At the rev-vdW-DF2 level, Ag in place of one Cu atom in the top plane of the Cu(100) surface (remark: this method missed its lab check on pure metals) shows a substitutional energy of Ag at the Cu site (μ_Ag and μ_Cu from the pure solids) of -0.14 eV and a segregation energy relative to the equivalent site 5.4 Å below the surface (negative if this site is favored) of -0.55 eV.
At the HSE06 ΔSCF on r2SCAN+rVV10 geometries level, an N atom (in C11H24N3Zr; bonded to 2 C and Zr) of reacted ZrCp(NMe2)3 (turned into C11H24N3Zr (with H from the slab, on Ga and O)) on a-InGaZnO₄ (6.9 OH/nm²) (coverage 0.86 per nm²) (remark: its lab check passed, but had no case like this; one small patch, and a learned potential made the glass; the surface is metastable, as it has a lower form; other products may be lower) shows a N 1s core ionization energy (relative to the vacuum level of the surface with no adsorbate, calibrated using one experimental peak) of 403.44 eV.